## In2O3 (Ia-3) with La on 1.56% of the In sites (4.8×10²⁰ cm⁻³), periodic array of neutral dopants, site beside 6 O, at the undoped r2SCAN lattice, site symmetry 2, no spin-orbit coupling
LAK on r2SCAN geometries results
remark: not checked against measurements; another form is close in energy, and other methods may prefer it
no. of free carriers per dopant (host conduction or valence band): 0.00